{"formula": "CuSi4O8N2Cl", "sg": "P21/m", "case": "element: N", "xc": "BSE on r²SCAN", "energy of the first N K-edge peak below the conduction band minimum (BSE) [eV]": 4.4, "N K-edge XLD [Mb]": 16.25}
{"formula": "ammonium fluoride-I", "case": "element: N", "xc": "BSE on r²SCAN", "energy of the first N K-edge peak below the conduction band minimum (BSE) [eV]": 0.8, "N K-edge XLD [Mb]": 0.66}